Simulation summary

1. electron-impact ion-pair formation from gas-phase SiCl3(OH) giving SiCl2(OH)⁺ and Cl⁻: ωB97M-V//ωB97X-D3(BJ) (remark: not checked against measurements) thermochemical threshold energy at 0 K 8.68 eV
2. gas-phase ion-pair formation e⁻ + Sn(allyl)Cl3 → SnCl3⁻ + allyl⁺ + e⁻: r²SCAN-D4//ωB97X-D3(BJ) (remark: not checked against measurements) thermochemical threshold energy at 0 K 6.22 eV
3. dissociative electron attachment to gas-phase Mn(CO)2 producing Mn(CO)⁻ and CO: PBE0-D3(BJ)//ωB97X-D3(BJ) (remark: not checked against measurements) thermochemical threshold energy at 0 K 0.53 eV
4. the gas-phase ion-pair formation e⁻ + MoMeCl → MoCl⁺ + CH3⁻ + e⁻: r²SCAN-D4//ωB97X-D3(BJ) (remark: not checked against measurements) thermochemical threshold energy at 0 K 10.66 eV